Computed values

When the aqueous cleavage of the Ge-Ge bond of Ge(OGeH3)3-GeH3 (a cluster model of germanium under its native oxide) by F⁻ (3 further explicit waters, etchant at 1 mol/L, associative path) is calculated with PBE0-D3(BJ)/SMD//B3LYP-D4 (remark: this method missed its lab check; the change with temperature is unreliable; rough, as its top isn't a saddle; ωB97M-V's barriers for Ge and SiGe are far above those from measured etch rates), the log10 k (Eyring, per bond, k in s⁻¹, 80 °C, 1 M etchant) is -9.6. We ran r2SCAN on an ordered alloy with Ir on 1 of 16 W sites in W (Im-3m) (neutral W15Ir cell of symmetry Pm-3m, in tension along [100], other stresses relaxed) and found that its true stress at 15% elongation is 25.0 GPa. We ran DD-RSH-CAM on the point defect Mo_Zn in cubic ZnSe and found that its most positive stable charge state is 2 e and its lowest stable charge state is -1 e. We ran HSE06-D3(BJ)//r2SCAN+rVV10 with a ωB97M-V cluster correction on the etch step (*N)2(*NH)Si(OCH3) + HF(g) → (*N)2(*NH)SiF + CH3OH(g) (HF replacing OCH3) on β-phase Si3N4 (0001) surface functionalized with NH2 at 6.0 groups/nm² and NH at 6.0 groups/nm² (1.50 nm² cell) (remark: r2SCAN+rVV10 missed its lab check on barriers) and found that its forward barrier from the adsorbed state is 2.13 eV.